{"compound": "palladium gallium telluride (Pd₂GaTe)", "space_group": "Pmc2₁", "system": "(110) surface plane", "method": "RPBE", "remark": "on (110), next to Ga and Pd, at a higher saddle than the lowest, with the bond at 1.81 Å", "transition-state energy E_TS for dissociative adsorption of O₂ with the RPBE functional [eV]": 0.27}